Calculated properties

Within transition-state theory on HSE06-D3(BJ)//r2SCAN+rVV10 with a ωB97M-V cluster correction, the etch step (*O)3SiF + HF(g) → (*O)2SiF2 + *OH (HF breaking the Si-O back bond; biaxially strained by +2%) on (101) surface of α-cristobalite SiO2 with a single-silanol density of 4.9 nm⁻² (periodic slab with a lateral area of 1.70 nm²) (remark: r2SCAN+rVV10 missed its lab check on barriers; a higher saddle may lie on the way) is found to have a log10 of the reaction rate per free site in s⁻¹ from the gas phase at 1 Torr and 250 °C of -6.4, a log10 of the reaction rate per free site in s⁻¹ from the gas phase at 1 Torr and 600 °C of -2.8, a common logarithm of the rate coefficient in s⁻¹ for crossing the barrier from the adsorbed state at 25 °C of -14.0, a common logarithm of the rate coefficient in s⁻¹ for crossing the barrier from the adsorbed state at 250 °C of -2.6 and a common logarithm of the rate coefficient in s⁻¹ for crossing the barrier from the adsorbed state at 600 °C of 3.5.